DFT results

We ran DFT-PBEsol on BeZnTe2 (space group P-4m2) (+1.5% biaxial strain in the (001) plane) and found that its lowest optical phonon frequency at Γ (imaginary shown as negative) is 72.08 1/cm, its mean clamped-ion dielectric constant is 8.231 and its static refractive index n(0) averaged over directions is 2.869.
We ran OFR2 on AgAlTe2 (space group Cm) and found that its electronic density of states near the Fermi level (within about 0.4 eV) is 0.167 states/eV per atom.
We ran DFT-HSE06 on trigonal SnZrPtSe6 (space group P312) and found that its calculated VBM–CBM gap is 1.2 eV.
We ran PBEsol+DMFT on tetragonal Rh2YB2C (space group I4/mmm) and found that its largest lasting magnetic moment of any d shell in the paramagnetic regime is 0.039 μ_B, its highest instantaneous on-site magnetic moment of the d electrons is 1.226 μ_B and its quasiparticle mass renormalisation is 1.062.
We ran MACE-MPA-0 (machine-learned potential) on tetragonal Al6MnBa (space group P4/mmm) and found that its average volume per atom is 21 Å³ per atom.
We ran DFT-PBEsol on tetragonal Ga4Fe5Si (space group P4/mmm) and found that its electronic density of states near the Fermi level (within about 0.2 eV) is 1.013 states/eV per atom, its spin polarization P close to the Fermi level is -57.38 % and its largest on-site spin moment is 0.751 μ_B.
We ran r2SCAN+rVV10 on rhombohedral Ni3Co3Ru (space group R3m) (biaxial ε∥ = +2.25%, (0001) plane) and found that its net spin moment is 1.2 μB per atom.
We ran DFT-PBEsol on tetragonal PbB2Te4 (space group I422) (remark: without LO-TO splitting) and found that its top zone-centre optical mode is 634 1/cm.
We ran HSE06+D3(BJ) on monoclinic C4H6As10 (space group P21/c) (remark: doubtful: it includes the strain energy of another functional's geometry) and found that its formation energy is 0.6 eV per atom.
We ran SevenNet-l3i5 (machine-learned potential) on SrCdF4 (space group I41/a) and found that its lowest optical phonon frequency at Γ (imaginary shown as negative) is 50.54 1/cm.
When tetragonal Co3NiHf8 (space group P4/mmm) (biaxial ε∥ = +0.75%, (001) plane) is calculated with DFT-PBEsol, the net spin moment is 0.1 μB per atom.
When trigonal Au2Ca2AsSb (space group P3m1) is calculated with DFT-PBEsol, the electronic density of states near the Fermi level (within about 0.2 eV) is 0.065 states/eV per atom.
We ran DFT-PBEsol on monoclinic MnScCl5 (space group C2/c) and found that its mean bond length between the Cl site and its 2 nearest neighbours is 2.414 Å.
When monoclinic Cu4AuAg (space group C2/m) (uniaxially strained by -1.5% along [010]) is calculated with DFT-PBEsol, the average volume per atom is 13 Å³ per atom.
When tetragonal Ni4PtPdMn4 (space group P4/m) is calculated with DFT-PBEsol, the E_Hill is 198.8 GPa, the elastic constant C11 is 271.2 GPa, the elastic constant C12 is 125.5 GPa, the elastic constant C13 is 169.4 GPa, the elastic constant C33 is 225.3 GPa and the elastic constant C44 is 123.0 GPa.
When orthorhombic Al2Lu3Y3N (space group Fmm2) is calculated with PET-MAD-S 1.6 (machine-learned potential), the K0 is 68 GPa.
We ran CHGNet 0.3.0 (machine-learned potential) on orthorhombic Al4Se4TeS (space group Pmm2) (biaxial ε∥ = +1.5%, (100) plane) and found that its strain-induced change in total energy is 1.160 meV atom⁻¹ and its average in-plane stress (tensile positive) is 0.413 GPa.
When tetragonal Al2NiIr2MnZr2 (space group P-4m2) is calculated with r2SCAN-L, the electronic density of states near the Fermi level (within about 0.2 eV) is 0.489 states/eV per atom.
When orthorhombic KFr3Br4 (space group Cmmm) (uniaxially strained by -3% along [010]) is calculated with DD-r2SCANH, the calculated VBM–CBM gap is 6.6 eV.
When zircon-type YbAsO4 (uniaxially strained by -3% along [001]) is calculated with HSE12 (remark: 4f levels left out), the calculated direct band gap is 6.761 eV.
When orthorhombic TiZnCu2S2Se2 (space group Aem2) is calculated with optPBE-vdW (remark: doubtful: it includes the strain energy of another functional's geometry), the energy relative to the ordered Fmm2 structure is 60.38 meV atom⁻¹.
When monoclinic Ni5Pd4PtFe2 (space group Pm) (biaxial ε∥ = +2.25%, (001) plane) is calculated with DFT-PBEsol, the unit-cell parameter a is 5.382 Å, the b lattice parameter is 3.693 Å, the unit-cell parameter c is 8.167 Å, the density is 11.08 g/cc, the ⟨dNN⟩ is 2.521 Å and the shortest Pd nearest-neighbour distance is 2.545 Å.
When trigonal Al3PAsSb (space group P3m1) is calculated with DFT-PBEsol, the unit-cell parameter a is 4.077 Å, the unit-cell parameter c is 10.03 Å, the density is 3.551 g/cc and the ⟨dNN⟩ is 2.454 Å.
When tetragonal CuSrF4 (space group I4/mcm) is calculated with DFT (LDA), the net spin moment is 0.2 μB per atom.